Calculated properties

Task: estimate the PBEsol result for Si5C4Sn (R3m) (at 5 GPa).
Answer: unit cell dimension a 3.268 angstrom, unit-cell edge length c 42.83 angstrom, mass per unit volume 3.863 g/cm^3, average nearest-neighbour interatomic distance 1.890 angstrom, d_min(Sn–first shell) 2.100 angstrom and maximum distance from Sn to its first-shell neighbors 2.100 angstrom

Task: estimate the PBE result for Ag2Tl2AsCl (Pmn2_1).
Answer: unit cell dimension a 4.576 angstrom, b 9.209 angstrom, unit-cell edge length c 8.292 angstrom, mass per unit volume 6.985 g/cm^3, average nearest-neighbour interatomic distance 2.688 angstrom and d_min(Ag–first shell) 2.433 angstrom

Task: estimate the PBE+D3(BJ) result for BiSb3Se6 (R3m).
Answer: unit cell dimension a 4.054 angstrom, unit-cell edge length c 56.28 angstrom, mass per unit volume 6.517 g/cm^3, average nearest-neighbour interatomic distance 2.850 angstrom, d_min(Se–first shell) 2.804 angstrom and maximum distance from Se to its first-shell neighbors 3.055 angstrom

Task: estimate the PBEsol result for ordered Ga0.5Al0.5Sb (Pm) (uniaxially strained by +1.6% along [010]).
Answer: unit cell dimension a 7.467 angstrom, b 4.426 angstrom, unit-cell edge length c 10.59 angstrom, mass per unit volume 4.843 g/cm^3, average nearest-neighbour interatomic distance 2.654 angstrom and d_min(Ga–first shell) 2.644 angstrom

Task: estimate the PBE result for Mg6S3Te2Se (P31m) (under biaxial strain of -0.5% in the (0001) plane).
Answer: unit cell dimension a 7.349 angstrom, unit-cell edge length c 6.926 angstrom, mass per unit volume 2.954 g/cm^3, average nearest-neighbour interatomic distance 2.534 angstrom, d_min(Te–first shell) 2.738 angstrom and maximum distance from Te to its first-shell neighbors 2.818 angstrom

Task: estimate the rev-vdW-DF2 result for TaW3Se8 (Imm2).
Answer: unit cell dimension a 3.342 angstrom, b 25.93 angstrom, unit-cell edge length c 5.787 angstrom, mass per unit volume 9.036 g/cm^3 and average nearest-neighbour interatomic distance 2.554 angstrom

Q: What does rVV10 give for GaN (Fmm2) (under 1.5 GPa)?
A: The unit cell dimension a is 3.300 angstrom, the unit-cell edge length c is 5.498 angstrom, the mass per unit volume is 5.076 g/cm^3 and the average nearest-neighbour interatomic distance is 1.867 angstrom.
Experimentally, GaN (P63mc) at ambient pressure has a density of 6.1 g/cm³ (298 K).

Task: estimate the PBEsol result for TiSiC2 (P6_3mc).
Answer: unit cell dimension a 3.226 angstrom, unit-cell edge length c 10.28 angstrom, mass per unit volume 3.581 g/cm^3 and average nearest-neighbour interatomic distance 1.915 angstrom

Q: What does PBE give for CdS (P6_3mc)?
A: The unit cell dimension a is 4.197 angstrom, the unit-cell edge length c is 13.69 angstrom, the mass per unit volume is 4.596 g/cm^3, the average nearest-neighbour interatomic distance is 2.568 angstrom, the d_min(Cd–first shell) is 2.567 angstrom and the maximum distance from Cd to its first-shell neighbors is 2.571 angstrom.
As measured, CdS (hexagonal, P63mc) has a density of 4.82 g/cm³ (298 K).

Task: estimate the PBEsol result for Mn2Fe2Co10NiPd (I4/mmm) (under biaxial strain of -2% in the (001) plane).
Answer: unit cell dimension a 4.885 angstrom, unit-cell edge length c 14.21 angstrom, mass per unit volume 9.556 g/cm^3, average nearest-neighbour interatomic distance 2.421 angstrom, d_min(Mn–first shell) 2.435 angstrom and maximum distance from Mn to its first-shell neighbors 2.443 angstrom

Q: What does r2SCAN give for PtCu5 (C2/m) (uniaxially strained by +1% along [001])?
A: The unit cell dimension a is 10.65 angstrom, the b is 2.699 angstrom, the unit-cell edge length c is 5.283 angstrom, the mass per unit volume is 11.58 g/cm^3, the average nearest-neighbour interatomic distance is 2.517 angstrom and the d_min(Pt–first shell) is 2.597 angstrom.

Q: What does PBEsol give for Co3NiGe4 (R3) (under biaxial strain of -1.6% in the (0001) plane)?
A: The unit cell dimension a is 6.374 angstrom, the unit-cell edge length c is 8.071 angstrom, the mass per unit volume is 9.226 g/cm^3, the average nearest-neighbour interatomic distance is 2.355 angstrom, the d_min(Co–first shell) is 2.347 angstrom and the maximum distance from Co to its first-shell neighbors is 2.845 angstrom.